DFT results

MACE-MPA-0 (machine-learned potential) gives TaVGe (I4/mmm, #139) a bulk modulus B of 197 GPa.
PET-MAD-S 1.6 (machine-learned potential) gives YPb2 (Cmcm, #63) a softest optical mode frequency at q = 0 (negative if unstable) of 29.55 cm-1.
DD-r2SCANH gives CaGeSe2 (R-3m, #166) a theoretical band gap of 2.13 eV.
r2SCAN+D3(BJ) predicts that BaNbSbO6 (Cm, #8) (remark: doubtful) has a hole effective mass mh* harmonically averaged over directions of 3.617 mₑ.
DFT (r2SCAN) predicts that RbY2TlTe4 (P-6m2, #187) has a ΔHf of -1.47 eV/atom.
BEEF-vdW predicts that In2Al2N3P (Cm, #8) has a softest optical mode frequency at q = 0 (negative if unstable) of 87.69 cm-1.
PET-OMat-S+D3(BJ) (machine-learned potential) predicts that LiInC (F-43m, #216) (remark: without LO-TO splitting) has a highest optical phonon frequency at Γ of 392 cm-1.
DFT (LDA) predicts that SiGe4C (P3m1, #156) has a cell volume per atom of 17.9 Å^3/atom.